Bi substituting for V in ZnV2O4 in I41/amd (1 in 8) was studied in PBEsol, where its substitution energy E_sub equals 4.55 eV.